First-principles data

| Compound | Method | 400–700 nm absorption cross section per volume of a sphere in water in the small-particle limit [μm²/μm³] | 700–1350 nm absorption cross section per volume of a sphere in water in the small-particle limit [μm²/μm³] |
|---|---|---|---|
| C14 Cr₂Ti | r2SCAN | 9.1 | 2.7 |